{"formula": "titanium platinum silicide TiPtSi₂", "sg": "Pmn2₁, #31", "case": "(1 0 0) surface plane, d_slab = 4.0 Å", "xc": "r²SCAN", "surface energy [J/m²]": 1.21}
{"formula": "aluminum gallium nitride Al₅GaN₆", "sg": "P31m, #157", "case": "(101̄0) surface plane, d_slab = 14.1 Å", "xc": "PBE+D3", "remark": "doubtful: it includes the strain energy of another functional's geometry", "surface energy [J/m²]": 2.60}
{"formula": "molybdenum arsenide MoAs₂", "sg": "C2/m, #12", "case": "(1 0 0) surface plane, d_slab = 11.9 Å", "xc": "r²SCAN", "remark": "doubtful: it includes the strain energy of another functional's geometry", "surface energy [J/m²]": 1.18}
{"formula": "HgZnSeTe(112̄0) surface", "sg": "R3m, #160", "case": "d_slab = 4.4 Å", "xc": "PBE", "surface energy [J/m²]": 0.06}
{"formula": "ordered Mo₀.₅W₀.₅Si₂(1 0 0) surface", "sg": "Cmmm, #65", "case": "d_slab = 9.0 Å", "xc": "SCAN", "remark": "doubtful: it includes the strain energy of another functional's geometry", "surface energy [J/m²]": 2.46}
{"formula": "fcc Ca(1 1 0) surface", "sg": "Fm3̄m, #225", "case": "d_slab = 7.8 Å", "xc": "r²SCAN", "surface energy [J/m²]": 0.57}
{"formula": "MnP-type NiGe(1 0 0) surface", "case": "d_slab = 5.4 Å", "xc": "PBE", "surface energy [J/m²]": 1.56}
{"formula": "zinc-blende GaP", "sg": "F-43m", "case": "(110) surface, 3.9 Å film", "xc": "r²SCAN", "remark": "doubtful: it includes the strain energy of another functional's geometry", "surface energy [J/m²]": 0.70, "measured": "surface energy 0.94 J/m² ((110) face, fracture energy, fracture experiments)"}
{"formula": "tungsten molybdenum silicide W₂MoSi₆", "sg": "C222, #21", "case": "(0 0 1) surface plane, d_slab = 13.2 Å", "xc": "r2SCAN+rVV10", "remark": "doubtful: it includes the strain energy of another functional's geometry", "surface energy [J/m²]": 2.41}
{"formula": "ε-TaN(101̄0) surface", "sg": "P6̄2m, #189", "case": "d_slab = 12.0 Å", "xc": "PBE", "remark": "doubtful: it includes the strain energy of another functional's geometry", "surface energy [J/m²]": 2.91}
{"formula": "Ga3Al2P5", "sg": "R3m", "case": "(11-20) surface, 5.8 Å film", "xc": "PET-OMat-S+D3(BJ) (machine-learned potential)", "surface energy [J/m²]": 1.12}
{"formula": "delafossite AgInO₂(101̄0) surface", "case": "d_slab = 4.8 Å", "xc": "PW91", "remark": "doubtful: it includes the strain energy of another functional's geometry", "surface energy [J/m²]": 1.39}